First-principles data

According to mTASK, platinum zinc germanide (Pt2ZnGe2) [P-3m1] (pressurized to 2 GPa) has a density of states within about 0.2 eV of the Fermi level of 0.358 states/eV per atom. According to GGA-PBEsol, Ba4Cu2Au intermetallic [P-1] (C2/m configuration) has a density of states within about 0.4 eV of the Fermi level of 0.791 states/eV per atom. According to TASK, platinum telluride (PtTe) [R-3m] (under +2.25% shear between [11-20] and [1-100]) has a density of states within about 0.2 eV of the Fermi level of 0.413 states/eV per atom and a mean Fermi velocity of 8.845 10⁵ m/s. At the HSE level, lanthanum samarium iridium selenide (LaSm5IrSe2) [Amm2] (in the unit cell of LaLu5IrSe2) shows a magnetic moment of 3.74 μB per atom.